Calculated properties

[r²SCAN+U] Cs₃MnO₄ [I4̄2m] (remark: the magnetic order is undecided): magnetic moment per atom = 0.25 Bohr magnetons per atom
[DFT-r2SCAN] TaVMo₂C₄ [P3̄m1]: largest atomic magnetic moment = 0.79 μB, magnetization = 0.14 T, unsigned degree of spin polarisation at EF = 24 %, ferromagnetic stabilization energy relative to the lowest competing magnetic order = 3 meV per magnetic atom
[r²SCAN+U] Li2Ni3RuO8 [P-1]: theoretical band-gap energy = 0.18 eV
[DFT-r2SCAN] Zr₄FeAl₂ [Cmmm]: ρ_calc = 5.86 g/cc, energy above the convex hull of competing phases = 88 meV/atom, cohesive energy = 5.24 eV atom⁻¹, density of states at the Fermi energy = 0.81 per eV per atom
[r²SCAN+D4] C₂S₄F₂ [P1̄]: magnetic moment per atom = 0.00 Bohr magnetons per atom
[r²SCAN+rVV10] Bi₂SnSe₄ [R3̄m]: magnetic moment per atom = 0.00 Bohr magnetons per atom
[constrained RPA (on r²SCAN's bands without spin)] FrFeF₃ [C2/c], bands: r2scan: constrained-RPA on-site interaction U for the frontier d manifold = 7.7 eV, cRPA Hund's coupling J for the frontier d bands = 0.61 eV, correlation strength U/W of the frontier d bands from constrained RPA = 2.33
[DFT-r2SCAN] Ru₂TiSb [I4/mmm]: K0 = 225 GPa
[the free ion's multiplets] KYb(CO₃)₂ [R3̄]: 300 K effective moment of the f-block ion in the free-ion limit = 4.5 μB
[DFT-r2SCAN] NiAs-type TiAs: V/N = 17.6 Å^3/atom
[r²SCAN+U] SrCoTc₂O₆ [R3]: magnetic moment per atom = 0.30 Bohr magnetons per atom
[DFT-PBE] FeCr₃S₆ [R3̄]: theoretical band-gap energy = 0.11 eV